Computed values

orthorhombic Co$_3$MoW$_2$(110) slab (space group No. 25), 8.5 Å film / DFT-r2SCAN / density of states within about 0.2 eV of the Fermi level 1.198 states/eV per atom
orthorhombic Zn$_3$Hf$_2$(001) slab (space group No. 63), 6.3 Å film / DFT-PBEsol / density of states within about 0.2 eV of the Fermi level 1.041 states/eV per atom
β-tungsten monoboride(100) slab, 4.7 Å film / r2SCAN+rVV10 / density of states within about 0.2 eV of the Fermi level 0.618 states/eV per atom
MgYAl (space group P63/mmc), (10-10) surface, 8.7 Å film / SOGGA / density of states within about 0.2 eV of the Fermi level 1.007 states/eV per atom
tetragonal RuTa$_2$(101) slab (space group No. 123), 12.1 Å film / DFT-PBEsol / density of states within about 0.2 eV of the Fermi level 0.958 states/eV per atom
HfNiGe (space group Pnma), (010) surface, 5.7 Å film / r2SCAN+rVV10 / density of states within about 0.2 eV of the Fermi level 0.705 states/eV per atom
tetragonal Nb$_3$Ta$_2$Zr (space group No. 123) / DFT-HSE06 / density of states within about 0.2 eV of the Fermi level 1.246 states/eV per atom
CoNi (space group R-3m) / DFT-HSE06 (remark: doubtful: the run may have ended in a false, metastable or unconverged electronic or spin state) / density of states within about 0.2 eV of the Fermi level 0.470 states/eV per atom / spin polarisation near the Fermi level -56.88 % / largest spin moment on one atom 2.115 μB; vs measured: CoNi (Fm-3m): ordered moment = 1.8 μB (for Co, neutron diffraction)
orthorhombic Sn$_2$IrEu (space group No. 63) / HISS / density of states within about 0.2 eV of the Fermi level 0.291 states/eV per atom / spin polarisation near the Fermi level -5.21 % / largest spin moment on one atom 6.953 μB
tetragonal VTiGe(001) slab (space group No. 139), 20.8 Å film / DFT (LDA) / density of states within about 0.2 eV of the Fermi level 0.788 states/eV per atom
rhombohedral AsP (space group No. 166), 2D form, 3 layers / BEEF-vdW / density of states within about 0.2 eV of the Fermi level 0.141 states/eV per atom
tetragonal AlZnY$_2$ (space group No. 123) / HSE12+SOC / density of states within about 0.2 eV of the Fermi level 0.384 states/eV per atom / mean Fermi velocity 5.168 10⁵ m/s
monoclinic Sc$_6$Sb$_5$Te(010) slab (space group No. 12), 6.2 Å film / DFT-HSE06 / density of states within about 0.2 eV of the Fermi level 0.403 states/eV per atom
tetragonal In$_3$NSb$_2$ (space group No. 119) / r2SCAN+D3(BJ)-ATM / density of states within about 0.2 eV of the Fermi level 0.201 states/eV per atom
monoclinic Al$_7$Mg$_2$Ca$_3$(100) slab (space group No. 12), 4.6 Å film / HSE03 (remark: doubtful) / density of states within about 0.2 eV of the Fermi level 0.455 states/eV per atom
monoclinic In$_3$Rh$_2$La$_3$ (space group No. 12) / HSEsol / density of states within about 0.2 eV of the Fermi level 0.401 states/eV per atom
rhombohedral Rh$_3$IrMg$_4$(10$\bar{1}$0) slab (space group No. 166), 3.8 Å film / optB88-vdW / density of states within about 0.2 eV of the Fermi level 0.972 states/eV per atom
trigonal Ga$_2$Cu$_2$ScY (space group No. 164) / HSE12 / density of states within about 0.2 eV of the Fermi level 0.274 states/eV per atom
cubic WNb(111) slab (space group No. 227), 11.1 Å film / DFT-r2SCAN / density of states within about 0.2 eV of the Fermi level 0.901 states/eV per atom
Mg2Hf2Pt3 (space group R-3m), (10-11) surface, 3.9 Å film / DFT-HSE06 / density of states within about 0.2 eV of the Fermi level 0.298 states/eV per atom
hexagonal Ti$_2$Si (space group No. 189) / DFT-PBEsol / density of states within about 0.2 eV of the Fermi level 0.583 states/eV per atom
cubic ZnRhRuV(110) slab (space group No. 216), 6.3 Å film / DFT-HSE06 / density of states within about 0.2 eV of the Fermi level 0.570 states/eV per atom
tetragonal Pt$_8$Ti(100) slab (space group No. 139), 12.4 Å film / DFT-HSE06 (remark: doubtful) / density of states within about 0.2 eV of the Fermi level 0.776 states/eV per atom
Cr2CoB2 (space group P4/mbm), (101) surface, 6.5 Å film / DFT-r2SCAN / density of states within about 0.2 eV of the Fermi level 0.571 states/eV per atom / spin polarisation near the Fermi level 39.77 % / largest spin moment on one atom 3.113 μB
tetragonal Rh$_5$Y$_4$Ca(110) slab (space group No. 123), 9.6 Å film / DFT-PBEsol / density of states within about 0.2 eV of the Fermi level 0.618 states/eV per atom
monoclinic Zn$_3$NiY(010) slab (space group No. 11), 6.0 Å film / DFT-r2SCAN / density of states within about 0.2 eV of the Fermi level 0.526 states/eV per atom
monoclinic InZnBa(010) slab (space group No. 12), 5.0 Å film / DFT-PBEsol / density of states within about 0.2 eV of the Fermi level 0.862 states/eV per atom
trigonal ZrHfC (space group No. 156) / DFT-HSE06 / density of states within about 0.2 eV of the Fermi level 0.456 states/eV per atom / mean Fermi velocity 4.219 10⁵ m/s
tetragonal Al$_4$NiCoRu$_2$ (space group No. 139) / DFT-PBEsol / density of states within about 0.2 eV of the Fermi level 0.504 states/eV per atom / shear modulus (Hill average) 110.5 GPa / Young's modulus (Hill average) 279.2 GPa / elastic constant C11 364.3 GPa / elastic constant C12 82.40 GPa / elastic constant C13 136.7 GPa
BaAgGaGe2 (space group I-4m2), (100) surface, 9.2 Å film / DFT-PBEsol / density of states within about 0.2 eV of the Fermi level 0.425 states/eV per atom
monoclinic Al$_4$Cu$_3$Ag$_2$Ti (space group No. 8) / optPBE-vdW / density of states within about 0.2 eV of the Fermi level 0.540 states/eV per atom
hexagonal Co$_5$Mo(10$\bar{1}$0) slab (space group No. 189), 3.8 Å film / DFT-PBEsol / density of states within about 0.2 eV of the Fermi level 1.671 states/eV per atom / spin polarisation near the Fermi level -43.66 % / largest spin moment on one atom 1.454 μB